formula & symmetry & functional & remark & magnetic moment per atom [μB/atom] \\
\hline
LiLa4AlSi4 & No. 83 & r2SCAN+rVV10 & - & 0.10 \\
KLaVO4 & No. 129 & r2SCAN+rVV10 & - & 0.00 \\
BaBe(BF4)F3 & No. 4 & r²SCAN & - & 0.00 \\
Mg2AlSbN4 & Pc & r2SCAN+rVV10 & - & 0.00 \\
K2FeVF6 & I4/mmm & r2SCAN+U & - & 0.00 \\
NaAlI4 & F222 & GGA-PBE & - & 0.00 \\
TaNiIr & No. 11 & r²SCAN & - & 0.00 \\
Gd2MgTe4 & No. 164 & r²SCAN & - & 1.00 \\
Ca2PN3 & No. 36 & r²SCAN & - & 0.00 \\
YRu2Si2 & No. 139 & r²SCAN & - & 0.00 \\
RbPt3AuSn4 & No. 8 & r²SCAN & - & 0.00 \\
NaCu3Ru4O12 & No. 204 & r²SCAN & - & 0.30 \\
Ba2Co4Ge3As & Amm2 & r²SCAN & - & 0.00 \\
Ca4Gd3I17 & No. 8 & r²SCAN & the magnetic order is undecided & 0.88 \\
CsPt2Ga & I-42d & GGA-PBE & - & 0.00 \\
Ba2Cu(PO4)2 & No. 12 & HSE & - & 0.00 \\
Ca2EuVO6 & No. 148 & r²SCAN & - & 0.60 \\
CoScAlO4 & R3m & r2SCAN+U & - & 0.00 \\
Ti3Mn3GeAs2 & No. 189 & r²SCAN & - & 0.86 \\
Ba2ThHfO6 & No. 12 & r²SCAN & - & 0.00 \\
TiNbSi & No. 189 & GGA-PBE & - & 0.00 \\
LiEuSb & Pnma & r²SCAN & - & 2.33 \\
UFe2B6 & No. 71 & r²SCAN & the magnetic order is undecided & 0.00 \\
CaHf2O5 & Cmcm & GGA-PBE & - & 0.00 \\
Cs2PbZnF6 & Fm-3m & HSE & - & 0.00 \\
Mn3FeSe5 & No. 119 & r²SCAN & - & 0.00 \\
CsMgFeTe3 & Cmcm & r²SCAN & - & 0.00 \\
Mg3Cl5F & No. 157 & r2SCAN+rVV10 & - & 0.00 \\
BaCu2Te2 & I4/mmm & GGA-PBE & - & 0.00 \\
LiPd2AlO6 & No. 12 & r²SCAN & - & 0.00 \\
ScCu2Si2 & No. 139 & r²SCAN & - & 0.00 \\
KNb(AsO4)2 & No. 62 & r2SCAN+rVV10 & - & 0.00 \\